| crystal | space group | system | functional | remark | result | experiment |
|---|---|---|---|---|---|---|
| ordered GeTe0.75S0.25 | R3m | - | r2SCAN+rVV10 | - | E_f -0.06 eV per atom | - |
| wurtzite beryllium telluride | P63mc | - | DD-r2SCANH with spin-orbit coupling | - | computed band gap 2.96 eV | BeTe (zinc blende, F-43m): band gap = 2.8 eV (300 K, indirect, optical reflection) |
| (PH4)Cl·3HF | P1 | - | r2SCAN+rVV10 | - | E 13 GPa | - |
| barium silver arsenide (Ba4AgAs) | R-3m | - | r2SCAN+rVV10 | the magnetic order is undecided | max. atomic moment 0.04 Bohr magnetons; magnetization 0.03 T; absolute spin polarisation at the Fermi level 3 % | - |
| BAsSe3 | C2/m | - | r2SCAN+rVV10 | - | density 4.83 g/cm3; formation energy ΔEcp relative to the most competing phases 117 meV atom⁻¹; energy of cohesion 3.54 eV per atom | - |
| Ca-Mg-Sn compound CaMg2Sn2 | P-3m1 | - | r2SCAN+rVV10 | - | spin polarization of the current (negative for minority spin) 0.00 %; rms Fermi velocity 6.96 10⁵ m/s; min. plasma freq. over all directions 3.69 eV; ρλ 16.9 10⁻¹⁶ Ω m²; (ρλ)_min (best transport axis) 10.4 10⁻¹⁶ Ω m²; ρλ figure of merit along the least favorable axis 24.5 10⁻¹⁶ Ω m² | - |
| ordered CsSn2.5Si1.5B8N8F12 | P1 | - | HSE06 | without LO-TO splitting | top zone-centre optical mode 1545 cm-1 | - |
| Cr2B5 | P-3m1 | (10-13) surface | r²SCAN | - | work function φ 4.81 eV | - |